First-principles data

| crystal | symmetry | method | result |
|---|---|---|---|
| Hf₂AuAl₂ | P4/mbm | r2SCAN meta-GGA | absolute value of eQV_zz/h at the gold nucleus 37.8 MHz; highest Au NQR frequency 18.9 MHz |
| Cs2AuTaS4 | Fddd | r2SCAN+rVV10 | absolute value of eQV_zz/h at the gold nucleus 183 MHz; highest Au NQR frequency 91.8 MHz; asymmetry parameter of the electric field gradient at Ta 0.08 |
| BaAuZn | P6₃/mmc | r2SCAN meta-GGA | absolute value of eQV_zz/h at the gold nucleus 346 MHz; highest Au NQR frequency 173 MHz |
| Ba₂Pt₃AuGe₄ | P4̄m2 | r2SCAN meta-GGA | absolute value of eQV_zz/h at the gold nucleus 131 MHz; highest Au NQR frequency 65.4 MHz |